{"formula": "(100) perovskite lanthanum yttrium oxide surface", "case": "6.0 Å film", "xc": "HSE06", "mean distance to the nearest neighbour [Å]": 2.183, "distance between the film's outermost nuclei [Å]": 4.733, "shortest distance between two atoms [Å]": 2.122}
{"formula": "(100) Np₂Pt₂In surface", "sg": "P4/mbm", "case": "7.6 Å film", "xc": "PBEsol", "remark": "not the ground state", "mean distance to the nearest neighbour [Å]": 2.822, "distance between the film's outermost nuclei [Å]": 6.097, "shortest distance between two atoms [Å]": 2.786}